Simulation summary

[PBEsol] AgIr2Mg3 (P4/mmm): electronic density of states near the Fermi level (within about 0.4 eV) = 0.428 states/eV per atom
[HSE06] Sn2S3 (C2/m): electronic density of states near the Fermi level (within about 0.4 eV) = 0.315 states/eV per atom
[r2SCAN] SnLaO (P4/nmm) (remark: doubtful): electronic density of states near the Fermi level (within about 0.4 eV) = 0.293 states/eV per atom
[LDA] YMg5 (P2/m): electronic density of states near the Fermi level (within about 0.4 eV) = 0.630 states/eV per atom
[HLE17] In3AlP2 (Ibam), on the lattice of Na3AlP2: electronic density of states near the Fermi level (within about 0.4 eV) = 0.282 states/eV per atom
[LDA (VWN)] InZnScLu (I4/mmm): electronic density of states near the Fermi level (within about 0.4 eV) = 0.685 states/eV per atom
[HSE06] Cu2Ge4Sb5As (Cm): electronic density of states near the Fermi level (within about 0.4 eV) = 0.073 states/eV per atom
[rev-vdW-DF2] Ga8AuCuAg2 (I4/mmm): electronic density of states near the Fermi level (within about 0.4 eV) = 0.323 states/eV per atom
[r2SCAN] Co2LuGe2 (Fmmm): electronic density of states near the Fermi level (within about 0.4 eV) = 0.552 states/eV per atom, highest Gamma-point phonon wavenumber of the calculated cell = 324.4 cm^-1
[LDA] Zr2Ge (P4/nmm): electronic density of states near the Fermi level (within about 0.4 eV) = 0.725 states/eV per atom
[TPSS] B19 NiTi (remark: doubtful: it relaxed to a cell whose proportions differ from the given one's by over 8%): electronic density of states near the Fermi level (within about 0.4 eV) = 1.104 states/eV per atom
[HSE06] Ge3InGaTe6 (R3m), on the lattice of Ge3BiGaTe6: electronic density of states near the Fermi level (within about 0.4 eV) = 0.225 states/eV per atom